DFT results

1. TiTaNiAu [P4mm], (110) surface, 9.0 Å film: r2SCAN meta-GGA mean distance to the nearest neighbour 2.563 Å, distance between the film's outermost nuclei 6.927 Å, shortest distance between two atoms 2.417 Å
2. ScAgSe2 [P212121], (010) surface, 9.8 Å film: HSE06 hybrid DFT mean distance to the nearest neighbour 2.587 Å, distance between the film's outermost nuclei 10.24 Å, shortest distance between two atoms 2.517 Å
3. post-perovskite MgGeO3 [Cmcm], (110) surface, 8.1 Å film: HSE06 hybrid DFT mean distance to the nearest neighbour 1.839 Å, distance between the film's outermost nuclei 7.432 Å, shortest distance between two atoms 1.778 Å
4. (11-20)-oriented Co4PdNi surface [P3m1, #156], 7.6 Å thick: DFT (PBEsol) mean distance to the nearest neighbour 2.386 Å, distance between the film's outermost nuclei 6.949 Å, shortest distance between two atoms 2.338 Å
5. (001)-oriented epsilon-Cu3Sn surface [Pmmn, #59], 4.8 Å thick: r2SCAN meta-GGA mean distance to the nearest neighbour 2.546 Å, distance between the film's outermost nuclei 3.107 Å, shortest distance between two atoms 2.506 Å
6. (001)-oriented Sb5Se8 surface [F-43m, #216], 5.8 Å thick: r2SCAN meta-GGA mean distance to the nearest neighbour 2.594 Å, distance between the film's outermost nuclei 2.943 Å, shortest distance between two atoms 2.561 Å
7. CaMgP2Se6 [R3], sheet, 4 layers: HSE06+D3 mean distance to the nearest neighbour 2.320 Å, height between the outermost atoms 24.42 Å, mean spacing of the layers 6.969 Å
8. V3Mo2Ru [P4/mmm], (101) surface, 11.4 Å film: r2SCAN meta-GGA mean distance to the nearest neighbour 2.529 Å, distance between the film's outermost nuclei 10.20 Å, shortest distance between two atoms 2.426 Å
9. Ge2PtS2Te2 [C2/m, #12], 2D form, 1L: HSE06+D3 mean distance to the nearest neighbour 2.432 Å, height between the outermost atoms 5.985 Å, lattice constant a 3.671 Å, lattice constant b 11.32 Å
10. (100)-oriented NbWB surface [Cmcm, #63], 6.5 Å thick: r2SCAN meta-GGA mean distance to the nearest neighbour 2.211 Å, distance between the film's outermost nuclei 4.823 Å, shortest distance between two atoms 1.795 Å
11. (010)-oriented InGa3N2Sb2 surface [Cm, #8], 7.6 Å thick: r2SCAN meta-GGA mean distance to the nearest neighbour 2.124 Å, distance between the film's outermost nuclei 7.130 Å, shortest distance between two atoms 1.860 Å
12. (100)-oriented CoNbGe2 surface [P4/nmm, #129], 5.5 Å thick: r2SCAN meta-GGA mean distance to the nearest neighbour 2.472 Å, distance between the film's outermost nuclei 3.951 Å, shortest distance between two atoms 2.294 Å
13. (001)-oriented Ta surface [Im-3m, #229], 11.5 Å thick: r2SCAN meta-GGA mean distance to the nearest neighbour 2.801 Å, distance between the film's outermost nuclei 9.596 Å, shortest distance between two atoms 2.749 Å
14. (010)-oriented Sc3Ir2Co surface [Cmmm, #65], 6.7 Å thick: r2SCAN meta-GGA mean distance to the nearest neighbour 2.711 Å, distance between the film's outermost nuclei 4.595 Å, shortest distance between two atoms 2.666 Å
15. TaAu, (101)-oriented film, thickness ≈ 12 Å, indexed as {111} in the underlying cubic cell, Zr substituted for the outermost Ta: DFT (PBEsol) mean distance to the nearest neighbour 2.841 Å, height between the outermost atoms 9.536 Å, distance from a replaced site to the nearest atom of the rest of the film 2.876 Å
16. CaLa2P, (11-20)-oriented film, film thickness ~8 Å, plane indexed on the ordered lattice, Sr replacing the outermost Ca atoms: DFT (PBEsol) mean distance to the nearest neighbour 3.060 Å, height between the outermost atoms 6.093 Å, distance from a replaced site to the nearest atom of the rest of the film 3.947 Å
17. WNi3Zn2 [P4/mmm], (101) surface, 10.3 Å film: r2SCAN meta-GGA mean distance to the nearest neighbour 2.469 Å, distance between the film's outermost nuclei 9.478 Å, shortest distance between two atoms 2.429 Å
18. (110)-oriented Ti3Ir surface [Fm-3m, #225], 6.6 Å thick: r2SCAN meta-GGA mean distance to the nearest neighbour 2.629 Å, distance between the film's outermost nuclei 4.772 Å, shortest distance between two atoms 2.548 Å
19. Co2PtSi2, (100)-oriented film, film thickness ~13 Å, plane indexed on the ordered lattice, Ni replacing the outermost Co atoms: DFT (PBEsol) mean distance to the nearest neighbour 2.353 Å, height between the outermost atoms 11.85 Å, distance from a replaced site to the nearest atom of the rest of the film 2.289 Å
20. (11-20)-oriented KN3 surface [R-3m, #166], 10.3 Å thick: HSE06 hybrid DFT mean distance to the nearest neighbour 1.579 Å, distance between the film's outermost nuclei 8.251 Å, shortest distance between two atoms 1.173 Å
21. (11-20)-oriented NaSe surface [P6_3/mmc, #194], 4.7 Å thick: HSE06 hybrid DFT mean distance to the nearest neighbour 2.626 Å, distance between the film's outermost nuclei 2.352 Å, shortest distance between two atoms 2.418 Å
22. (100)-oriented Pd2AuAg2In2 surface [C2/m, #12], 13.7 Å thick: r2SCAN meta-GGA mean distance to the nearest neighbour 2.779 Å, distance between the film's outermost nuclei 13.03 Å, shortest distance between two atoms 2.719 Å
23. (10-10)-oriented Mg3Y3Au2Cu surface [P-62m, #189], 13.0 Å thick: r2SCAN meta-GGA mean distance to the nearest neighbour 2.837 Å, distance between the film's outermost nuclei 11.61 Å, shortest distance between two atoms 2.673 Å
24. FeCoAl2, (110)-oriented film, ~8 Å thick, outermost Co replaced by Ir: DFT (PBEsol) mean distance to the nearest neighbour 2.441 Å, height between the outermost atoms 6.408 Å, distance from a replaced site to the nearest atom of the rest of the film 2.475 Å